Crystal; Case; Method; Remark; Minimum Si–Si bond length [Å]; Largest bond length d(Si–Si) [Å]; Si–O bond length to the adsorbate [Å]
Si(100)-(2×1), with one H on each dimer atom; "surface Si atom (bonded to 3 Si, and to O of the adsorbate; level with the adsorbate-free surface's top heavy atom) beside reacted acetylacetone (enol) (turned into C5H9O2 (with H from the slab, on Si)), coverage 0.85 per nm²"; r²SCAN+rVV10; other products may be lower; 2.36; 2.40; 1.66